Calculated properties

formula  space group  case  functional  remark  ²⁹Si a_iso [MHz]  anisotropic ²⁹Si hyperfine constant b (A∥ = a + 2b) [MHz]
diamond cubic Si  -  Ge_{Si}–S_{Si} pair, charge +1, spin 1/2, about C3v symmetry, nucleus: Si with 3 Si at 2.35 Å and 1 Ge at 2.36 Å, 2.36 Å from the atom with the most spin, mean of 3 alike  PBEsol on HSE06 geometries  the isotropic part lacks core polarization  5.96  0.31
4H-SiC  P63mc  Si on C's site next to vanadium (V, which isn't a vacancy) on Si's site, 4H polytype, charge 0, spin 1/2, on the quasi-cubic site of C and the quasi-cubic site of Si, about C1 symmetry, nucleus: Si with 4 C at 1.86 to 1.94 Å, 2.68 Å from the atom with the most spin  DD-PBE0 on HSE06 geometries  the isotropic part lacks core polarization  -26.5  -0.94